{"compound": "TiN", "method": "DFT-LDA", "density of states within about 0.2 eV of the Fermi level [states/eV per atom]": 0.416, "mean Fermi velocity [10⁵ m/s]": 7.093}
{"compound": "TaFe2Rh", "space_group": "I4/mmm", "method": "HSEsol", "remark": "doubtful: it relaxed to a cell whose proportions differ from the given one's by over 8%", "density of states within about 0.2 eV of the Fermi level [states/eV per atom]": 0.351, "spin polarisation near the Fermi level [%]": -45.60, "largest spin moment on one atom [μB]": 3.031}
{"compound": "TaVGe", "space_group": "Fmmm", "method": "hybrid DFT (HSE06)", "density of states within about 0.2 eV of the Fermi level [states/eV per atom]": 0.405}
{"compound": "Ta2NiAl3", "space_group": "R-3m", "method": "DFT-LDA", "density of states within about 0.2 eV of the Fermi level [states/eV per atom]": 0.519}